First-principles data

Zn3Au2Ba3 [Cmcm] by r²SCAN => mean Bader basin volume (Ba) 30.3 Å³, mean Bader basin volume (Au) 33.8 Å³, mean Bader basin volume (Zn) 27.0 Å³
ZnRhFeV [F-43m] by r²SCAN => mean Bader basin volume (V) 9.8 Å³, mean Bader basin volume (Fe) 12.4 Å³, mean Bader basin volume (Rh) 17.5 Å³, mean Bader basin volume (Zn) 11.4 Å³
Ta2O9S2 [P2_1/c] by r²SCAN => mean Bader basin volume (Ta) 9.2 Å³, mean Bader basin volume (S) 13.4 Å³, mean Bader basin volume (O) 15.0 Å³
NiGdGe [Pnma] by r²SCAN => mean Bader basin volume (Gd) 17.1 Å³, mean Bader basin volume (Ni) 16.2 Å³, mean Bader basin volume (Ge) 20.8 Å³
MnNa6Cl8 [Fm-3m] by r2SCAN+U => mean Bader basin volume (Na) 9.2 Å³, mean Bader basin volume (Mn) 11.4 Å³, mean Bader basin volume (Cl) 34.4 Å³
PdZrGe [Pnma] by r²SCAN => mean Bader basin volume (Zr) 14.4 Å³, mean Bader basin volume (Pd) 18.6 Å³, mean Bader basin volume (Ge) 18.4 Å³
Co7P4 [P-6m2] by r²SCAN => mean Bader basin volume (Co) 9.8 Å³, mean Bader basin volume (P) 12.7 Å³
Ga3Ge [P4/mmm] by r²SCAN => mean Bader basin volume (Ga) 17.8 Å³, mean Bader basin volume (Ge) 19.8 Å³
Bi4CdBa2Li3 [P-4m2] by r2SCAN+rVV10 => mean Bader basin volume (Li) 4.0 Å³, mean Bader basin volume (Ba) 30.0 Å³, mean Bader basin volume (Cd) 26.0 Å³, mean Bader basin volume (Bi) 46.8 Å³
MgGeTe2 [R-3m] by r2SCAN+rVV10 => mean Bader basin volume (Mg) 7.0 Å³, mean Bader basin volume (Ge) 19.7 Å³, mean Bader basin volume (Te) 39.6 Å³
Mo4Yb2BaO16 [C2/c] by r²SCAN => mean Bader basin volume (Ba) 24.6 Å³, mean Bader basin volume (Yb) 11.9 Å³, mean Bader basin volume (Mo) 9.6 Å³, mean Bader basin volume (O) 14.1 Å³
In3La5S [P-1] by r²SCAN => mean Bader basin volume (La) 26.9 Å³, mean Bader basin volume (In) 40.5 Å³, mean Bader basin volume (S) 25.3 Å³
Cu4ScY5 [P4/mmm] by r²SCAN => mean Bader basin volume (Y) 18.6 Å³, mean Bader basin volume (Sc) 30.2 Å³, mean Bader basin volume (Cu) 25.6 Å³
SnInLiCl6 [P-31c] by r2SCAN+rVV10 => mean Bader basin volume (Li) 3.6 Å³, mean Bader basin volume (In) 13.6 Å³, mean Bader basin volume (Sn) 22.3 Å³, mean Bader basin volume (Cl) 30.5 Å³
Ni3Co [P6_3/mmc] by r²SCAN => mean Bader basin volume (Co) 10.3 Å³, mean Bader basin volume (Ni) 10.7 Å³
A-site-ordered perovskite V4Cu3AgO12 by r²SCAN => mean Bader basin volume (Ag) 14.0 Å³, mean Bader basin volume (Cu) 9.1 Å³, mean Bader basin volume (V) 6.5 Å³, mean Bader basin volume (O) 10.3 Å³